Calculated properties

- the first intermediate in the aqueous cleavage of the Ge-Si bond of Ge(SiH3)(OH)2-SiH3 (a cluster model of SiGe) by water, 3 further explicit waters, in pure water, associative path; at this point: adduct: ωB97M-V/SMD//B3LYP-D4 Ge–Si(leaving group) Wiberg bond index 0.93, IAO atomic charge at the Ge centre 0.86 e, leaving Si atom charge (IAO) 0.40 e
- the aqueous equilibrium [VO(C6H5O2)(OH)(H2O)2]⁺ ⇌ [VO(C6H5O2)(OH)2] + H2O + H⁺, ligand, in any protonation state: catecholate: ωB97M-V/C-PCM//B3LYP-D4 with no outer waters and a literature proton hydration energy (remark: the same calculation in ωB97M-V/SMD missed its lab check) ionisation constant pKa at 25 °C -10.8
- beta-gallium sesquioxide, Ta interstitial defect (Ta_i): HSE06 hybrid DFT (remark: a lower state may be missing; spin-orbit coupling matters here, and is left out; less sure for a partly filled d or f shell; an unsure finite-size correction; the host's gap may be too narrow; this method missed its lab check) transition level ε(5+/3+) measured from the VBM 2.94 eV, transition level ε(5+/3+) measured down from the CBM 1.29 eV
- amorphous In-Ga-Zn oxide (In:Ga:Zn = 1:1:2), O atom (bonded to 4 Zn at 1.94 to 2.06 Å), defect-free, quenched sample 5: r2SCAN meta-GGA (remark: such values missed their lab check; a learned potential made the glass) ¹⁷O quadrupolar coupling constant C_Q 2.87 MHz, EFG asymmetry parameter η 0.41
- gas-phase dissociative ionization e⁻ + cyclohexene → C6H9 (SMILES [CH]1C=CCCC1) + H⁺ + 2 e⁻: ωB97M-V//ωB97X-D3(BJ) reaction threshold energy from thermochemistry at 0 K 16.98 eV
- a layer of atomic H on the Si-terminated tetragonal MoSi2(112) surface, 9.7 H atoms/nm²: RPBE on rescaled rev-vdW-DF2 geometries (remark: the same calculation in rev-vdW-DF2 missed its lab check on pure metals) mean adsorption energy per H atom (H taken from gaseous ½ H2, negative if exothermic) -0.27 eV
- gas-phase reaction Zr(NH2)2(NMe2)2 → Zr(NH2)2(NMe2) + NMe2: ωB97M-V//PBE0-D3(BJ) (remark: not checked against measurements) reaction enthalpy for bond cleavage at 298 K 362.6 kJ mol⁻¹, G(products) − G(reactants) at 298 K and 1 bar 309 kJ mol⁻¹, G(products) − G(reactants) at 500 K and 1 bar 272 kJ mol⁻¹, G(products) − G(reactants) at 700 K and 1 bar 235 kJ mol⁻¹
- amorphous In-Ga-Zn oxide (In:Ga:Zn = 2:2:1), O atom (bonded to 1 In, 1 Ga and 1 Zn at 1.85 to 2.08 Å), defect-free, quenched sample 4: r2SCAN with semicore states (remark: such values missed their lab check; a learned potential made the glass) ¹⁷O quadrupolar coupling constant C_Q 4.94 MHz